Simulation summary

Q: What does transition-state theory on optB88-vdW//r2SCAN+rVV10 (no better than guessing on published processes) give for the initial uptake of dicarbonyl(methylcyclopentadienyl)(nitrosyl)molybdenum with no inhibitor on bare Cu(111) vs. a-SiO2 (4.1 OH/nm²) (P_prec = 10 Pa) (remark: r2SCAN+rVV10 missed its lab check on sticking probabilities; first steps on ideal surfaces, not a film's selectivity; one patch of a glass that a learned potential made; the limits are for a further step that takes 1 s or no time; the slab has a lower form; this approach missed its lab check on selectivity)?
A: The lower estimate of log10 of the relative uptake rate, Cu(111) vs. SiO2, at T = 150 °C is -3.2, the lower estimate of log10 of the relative uptake rate, Cu(111) vs. SiO2, at T = 250 °C is 4.0, the lower estimate of log10 of the relative uptake rate, Cu(111) vs. SiO2, at T = 350 °C is 3.1, the upper limit of log10(R_Cu(111)/R_SiO2) for uptake at 150 °C is 10.4, the upper limit of log10(R_Cu(111)/R_SiO2) for uptake at 250 °C is 8.5 and the upper limit of log10(R_Cu(111)/R_SiO2) for uptake at 350 °C is 7.1.